Simulation summary

| Formula | Symmetry | Case | measured | Method | Remark | Result |
|---|---|---|---|---|---|---|
| Co2PdPt2 | Cmmm | - | - | DFT (r2SCAN) | - | atomic volume 14 A^3/atom |
| Heusler SnMnNi2 | - | (221) face | - | DFT (r2SCAN) | - | γ_surf 1.5 J/m2 |
| KAg2Au3 | Cmmm | (111) surface, sites: 2 | - | RPA, on RPBE's structures | relaxed again to an a axis 7% longer than its try's | CO adsorption energy (RPA) -0.14 eV |
| GaONH2 | Pmm2 | - | - | r2SCAN+rVV10 | - | density 3.98 g/cm³; formation energy ΔE_cp relative to the most competing phases 63 meV per atom; energy of cohesion 4.01 eV/atom |
| Cu24AsSe9S2 | P1 | - | - | DFT (r2SCAN) | - | heat of formation -0.1 eV/atom |
| ordered Hf0.5Ti0.5Tl | I4/mmm | - | - | DFT (r2SCAN) | - | heat of formation 0.1 eV/atom |
| CuErO2 | P63/mmc | - | - | hybrid DFT (HSE06) | 4f levels left out | calculated minimum vertical gap between the valence and conduction bands 4.08 eV |
| OsW2N | P63/mmc | (0001) face | - | DFT (r2SCAN) | - | electron work function 5.8 eV |
| Mg2AsBr | R-3m | - | - | DFT (r2SCAN) | - | calculated energy gap 1.3 eV |
| hexagonal close-packed zirconium | - | - | mean surface energy = 1.9 J/m² (α (hcp)) | DFT (r2SCAN) | - | Wulff-averaged surface energy 1.80 J/m2; relative area of the most exposed facet family in the Wulff construction 34 %; flatness of the equilibrium crystal habit 1; elongation of the equilibrium morphology 1.06; equilibrium crystal shape (ECS) sphericity Ψ 0.98; formation energy E_f of 5 nm NPs 0.335 eV/atom |
| GeMoO4 | P21212 | - | - | r2SCAN+U | - | compression modulus 241 GPa |
| GaInO3 | R-3 | - | - | DFT (r2SCAN) | - | compression modulus 202 GPa |
| Li12Al13O26 | P1 | - | - | DFT (r2SCAN) | - | calculated minimum vertical gap between the valence and conduction bands 0.37 eV |
| Mg13GeTe7Se7 | R3 | - | - | HSEsol | - | atomic volume 29 A^3/atom |
| Al5Ir3Os | Cmmm | - | - | DFT (r2SCAN) | - | heat of formation -0.9 eV/atom |
| La5CTe4 | I4/m | (001) face | - | DFT (r2SCAN) | on (001), N next to La, H to C | NH3 dissociated-state energy with the fragments next to each other (r2SCAN meta-GGA) -1.93 eV |